formula	case	functional	remark	result
GaAs (110) surface, otherwise clean	reaction H* + H* → H2(g) (recombinative desorption) at two top atoms that surface each other across a trough (Ga-H and As-H), 1.35 nm² cell	ωB97M-V//r2SCAN+rVV10	r2SCAN+rVV10 missed its lab check on barriers	activation barrier 1.02 eV; reverse barrier (from the adsorbed products) 1.32 eV
SnF4(001)	ligand transfer F* + SiCl2(CH3)2 → Cl* + SiFCl(CH3)2, which hands Cl to a top Sn atom (originally bonded to 6 F), 1.65 nm² cell	HSE06-D3(BJ)//r2SCAN+rVV10	r2SCAN+rVV10 missed its lab check on barriers; a higher saddle may lie on the way	activation barrier (from the adsorbed state) 0.65 eV; transition-state energy (relative to the separated reactants) 0.45 eV; reverse barrier (from the adsorbed products) 1.70 eV; overall barrier (largest rise from any state to a later one, desorption included) 0.65 eV
H-covered Si(001)-2×1	reaction Si2H6(g) + H* → SiH3* + SiH4(g) (exchange with a surface group; the molecule's Si atom gives one of its own H atoms to the leaving group, and takes the surface's) at a surface Si atom, 2.36 nm² cell	HSE06-D3(BJ)//r2SCAN+rVV10	not checked against measurements	activation barrier (from the adsorbed state) 1.88 eV; transition-state energy (relative to the separated reactants) 1.35 eV; reverse barrier (from the adsorbed products) 1.94 eV; overall barrier (largest rise from any state to a later one, desorption included) 1.88 eV
W(110) (clean surface)	reaction Mo(CO)6 → Mo(CO)6* (between the inhibitors) at a full inhibitor layer of 2,2,6,6-tetramethyl-3,5-heptanedione (enol) (bound by Hthd → C11H19O2* + ½ H2; 1.3 per nm²), 1.48 nm² cell	r2SCAN+rVV10	not checked against measurements; its electronic state is in doubt; the top may be a constrained point on the way into the layer	activation barrier (from the adsorbed state) 1.08 eV
hydroxylated α-Al2O3(0001), with 15.3 bridging OH per nm²	reaction O-H* + AlH3(NEtMe2) → O-AlH2(NEtMe2)* + H2 (first ligand exchange), 1.37 nm² cell	HSE06-D3(BJ)//r2SCAN+rVV10	r2SCAN+rVV10 missed its lab check on barriers	activation barrier (from the adsorbed state) 0.72 eV; transition-state energy (relative to the separated reactants) -0.53 eV; reverse barrier (from the adsorbed products) 0.94 eV
H/Si(001)-(2×1), H-covered everywhere but the reaction site	reaction Si2H6(g) → SiH3* + SiH3* (dissociative adsorption; SiH3 goes to the As atom and SiH3 to the Si atom) at the two atoms of one dimer (bare Si and bare As), 2.36 nm² cell	HSE06-D3(BJ)//r2SCAN+rVV10 with a CCSD(T) cluster correction	r2SCAN+rVV10 missed its lab check on barriers	activation barrier (from the adsorbed state) 0.64 eV; transition-state energy (relative to the separated reactants) 0.23 eV; overall barrier (largest rise from any state to a later one) 0.64 eV
α-cristobalite SiO2(101) terminated by 4.9 non-geminal single silanol groups per nm²	reaction O-SiH(NMe2)2* + H → O-SiH(NMe2)* + HNMe2 (ligand's removal by a hydrogen atom; following O-H* + SiH(NMe2)3 → O-SiH(NMe2)2* + HNMe2; the grafted Si is bonded to one O of the surface), 1.63 nm² cell	HSE06-D3(BJ)//r2SCAN+rVV10 with a CCSD(T) cluster correction	not checked against measurements; the saddle covers only part of the step	activation barrier (from the adsorbed state) 0.51 eV; transition-state energy (relative to the separated reactants) 0.52 eV; overall barrier (largest rise from any state to a later one, desorption included) 0.52 eV
bare anatase TiO2(101) surface	etch step *TiCl3 + HCl(g) → *TiCl3-Cl + H (on 1 O) (HCl splitting its H-Cl bond; once the site has reacted with 3 HCl), 1.16 nm² cell	RPBE//r2SCAN+rVV10	not checked against measurements; a higher saddle may lie on the way; a lower path may exist; the saddle covers only a later part of the step; the saddle may be that of another motion	activation barrier (from the adsorbed state) 0.41 eV; transition-state energy (relative to the separated reactants) 0.36 eV
silicon-rich hydrogenated amorphous silicon nitride (SiN:H) with 13% H (modelled as Si52N56H16)	reaction Si-H + H2O → Si-OH + H2 of one molecule with one Si-H bond, at the bond with the lowest transition state found	r2SCAN on r2SCAN+rVV10 geometries	barely checked against measurements; the glass is a bond-switching model; probably about 0.2 eV too low, to judge by coupled cluster on molecules	activation barrier (from the molecule's lowest state beside the bond) 0.66 eV
TiN(111) covered by a complete O layer continuing the N sublattice, with H on one third of the O atoms	reaction O-H* + HfCp2Me2 → O-Hf(C5H5)2Me* + CH4 (HfCp2Me2 = bis(cyclopentadienyl)dimethylhafnium), 0.93 nm² cell	rev-vdW-DF2//r2SCAN+rVV10	r2SCAN+rVV10 missed its lab check on barriers; a higher saddle may lie on the way	activation barrier (from the adsorbed state) 0.75 eV; transition-state energy (relative to the separated reactants) -0.11 eV
OH-terminated amorphous InGaZnO4 (6.9 OH/nm²)	reaction O-GaEt2* + H2O → O-GaEt(OH)* + C2H6 (co-reactant's ligand exchange; following O-H* + GaEt3 → O-GaEt2* + C2H6; the grafted Ga is bonded to two O of the surface), 1.16 nm² cell	RPBE//r2SCAN+rVV10	r2SCAN+rVV10 missed its lab check on barriers; a lower path may exist; one patch of a glass that a learned potential made; other bonds change too	activation barrier (from the adsorbed state) 1.17 eV
InP (110) surface, otherwise clean	reaction C2H5* → H* + C2H4(g) (β-hydride elimination; the group's β H atom goes to a surface P atom that is bonded to its site) at two bonded surface atoms (In-C2H5 and bare P), 1.47 nm² cell	rev-vdW-DF2//r2SCAN+rVV10	not checked against measurements; the reference surface relaxed to a lower form	activation barrier 1.04 eV; reverse barrier (from the adsorbed products) 0.53 eV
model native oxide of Cu: Cu2O(100), bridging OH coverage 5.6 per nm²	reaction O-H* + MoCl5 → O-MoCl4* + HCl at a full inhibitor layer of aniline (bound by aniline + OH* → C6H6N* + H2O; 4.2 per nm²), less one molecule per cell,, 1.43 nm² cell	HSE06-D3(BJ)//r2SCAN+rVV10	not checked against measurements; an unconfirmed saddle; its electronic state is in doubt; the adsorbed precursor is ionized, so this holds only at about one per cell	activation barrier (from the adsorbed state) 1.28 eV
organosilicate glass (SiCOH) with CH3/Si = 1/3 (Si30C10O55H30 model)	reaction Si-CH3 + NH3 → Si-NH2 + CH4 of one molecule with one Si-CH3 bond, at the bond with the lowest transition state found	PBE0-D3(BJ) on r2SCAN+rVV10 geometries	barely checked against measurements; the glass is a bond-switching model; probably about 0.2 eV too low, to judge by coupled cluster on molecules	activation barrier (from the molecule's lowest state beside the bond) 1.88 eV
clean Si(001)-(2×1) under +3.0% biaxial strain	reaction Sb (second layer) + Si (top layer) → Sb (top layer) + Si (second layer) (direct exchange between the top two layers; the two bonded atoms swap places directly, with no adatom or vacancy to help), 2.51 nm² cell	RPBE//r2SCAN+rVV10	not checked against measurements; a bare dimer is flat rather than buckled in some state; its electronic state is in doubt; on this stretched face a flat dimer may be lower	activation barrier 0.80 eV; reverse barrier 1.60 eV
β-Si3N4(0001) with 6.0 × 10¹⁴ NH2/cm² and 6.0 × 10¹⁴ NH/cm²	etch step (*N)2(*NH)SiH + HF(g) → (*N)2(*NH)SiF + H2(g) (HF replacing H), 1.50 nm² cell	rev-vdW-DF2//r2SCAN+rVV10	r2SCAN+rVV10 missed its lab check on barriers	activation barrier (from the adsorbed state) 1.53 eV; transition-state energy (relative to the separated reactants) 0.97 eV; reverse barrier (from the adsorbed products) 2.53 eV
otherwise clean InN(10-10)	reaction Mg(C5H5)2(g) + NH2* → NH(MgC5H5)* + C5H6(g) (exchange with a surface group; the two bonds swap partners) at a surface In atom, a neighbouring N bears H, 1.61 nm² cell	r2SCAN+rVV10	not checked against measurements; a higher saddle may lie on the way; a lower path may exist; the saddle covers only a later part of the step; the surface rearranged as it relaxed	activation barrier (from the start of the path) 2.45 eV; transition-state energy (relative to the separated reactants) -0.15 eV; reverse barrier (from the adsorbed products) 1.32 eV
pristine C54-TiSi2(001)	reaction MoCp2H2 → MoH(C5H5)2* + H* (MoCp2H2 = bis(cyclopentadienyl)dihydridomolybdenum), 1.57 nm² cell	rev-vdW-DF2//r2SCAN+rVV10	r2SCAN+rVV10 missed its lab check on barriers; a higher saddle may lie on the way; the adsorbed molecule has a nearly broken bond; the slab has a lower form	activation barrier (from the adsorbed state) 0.31 eV
AlN(10-10), with one NH2 on each top Al and one H on each top N	reaction N-H* + SiH2Cl2 → N-SiH2Cl* + HCl (first ligand exchange), 0.93 nm² cell	rev-vdW-DF2//r2SCAN+rVV10	r2SCAN+rVV10 missed its lab check on barriers; a barrierless path may exist; a higher saddle may lie on the way; the saddle may be that of another motion	activation barrier (from the adsorbed state) 1.23 eV; transition-state energy (relative to the separated reactants) 0.36 eV; reverse barrier (from an intermediate) 1.46 eV; overall barrier (largest rise from any state to a later one, desorption included) 1.23 eV
hydroxylated rutile SnO2(110) with 4.7 terminal and 4.7 bridging OH groups per nm²	reaction O-H* + SnI4 → O-SnI3* + HI (first ligand exchange), 1.29 nm² cell	rev-vdW-DF2//r2SCAN+rVV10	r2SCAN+rVV10 missed its lab check on barriers; a higher saddle may lie on the way; no saddle was found; other bonds change too; sensitive to the slab's thickness	activation barrier (from the adsorbed state) 1.16 eV
2×1-reconstructed clean Si(001)	reaction PH3(g) → PH2* + H* (dissociative adsorption; PH2 goes to the Si atom and H to the Ge atom) at the two atoms of one dimer (bare Si and bare Ge), 2.36 nm² cell	r2SCAN+rVV10	this method missed its lab check on barriers	activation barrier (from the adsorbed state) 0.87 eV; transition-state energy (relative to the separated reactants) -0.49 eV; reverse barrier 1.46 eV
adsorbate-free amorphous HfO2	etch step NF3(g) → 2 F (each on 1 Hf) + NF (on 1 O) (NF3 breaking its N-F bond), 1.19 nm² cell	RPBE//r2SCAN+rVV10	not checked against measurements; one patch of a glass that a learned potential made	activation barrier (from the adsorbed state) 0.09 eV; transition-state energy (relative to the separated reactants) 0.24 eV; reverse barrier 4.23 eV; overall barrier (largest rise from any state to a later one) 0.24 eV
Mo(110) (clean surface)	reaction aniline → C6H6N* + H* (by C-H scission), 1.12 nm² cell	optB88-vdW//r2SCAN+rVV10	r2SCAN+rVV10 missed its lab check on barriers	activation barrier (from the adsorbed state) 0.90 eV; transition-state energy (relative to the separated reactants) -2.03 eV
Ge(100)-(2×1):H with one H per dimer atom	reaction Ge-H* + SiMe3(NMe2) → Ge-SiMe3* + HNMe2 (SiMe3(NMe2) = (dimethylamino)trimethylsilane), 1.28 nm² cell	ωB97M-V//r2SCAN+rVV10	r2SCAN+rVV10 missed its lab check on barriers	activation barrier (from the adsorbed state) 0.94 eV; transition-state energy (relative to the separated reactants) 0.42 eV
uncovered GaN(10-10) surface	reaction Hf(NMe2)4 → Hf(NMe2)3* + NMe2* (dissociative adsorption), 0.99 nm² cell	RPBE//r2SCAN+rVV10	r2SCAN+rVV10 missed its lab check on barriers; a higher saddle may lie on the way; crowded by its periodic images; other bonds change too	activation barrier (from the adsorbed state) 0.88 eV; transition-state energy (relative to the separated reactants) -0.49 eV; reverse barrier 0.29 eV
Pt(111) whose terrace holds 3.7 Br atoms per nm²	etch step *PtBr + *Br → PtBr2(g) (the Pt is an adatom, and takes Br from the terrace), 1.07 nm² cell	rev-vdW-DF2//r2SCAN+rVV10	not checked against measurements; its electronic state is in doubt; other bonds change too; the saddle may be that of another motion	activation barrier 0.10 eV; reverse barrier (from the adsorbed products) 0.55 eV
4H-polytype SiC, (0001) surface with bilayer steps, remaining dangling bonds terminated by H	reaction SiH2Cl* + H* → SiH2* + HCl(g) (elimination from an adsorbed fragment; the group's Cl leaves with the other site's H, and its Si atom bonds to that site) at two neighbouring atoms of a step's edge (C-SiH2Cl and C-H), 2.62 nm² cell	r2SCAN+rVV10	not checked against measurements; a higher saddle may lie on the way; the reference surface relaxed to a lower form; the saddle covers only part of the step	activation barrier 3.42 eV; reverse barrier (from the adsorbed products) 0.33 eV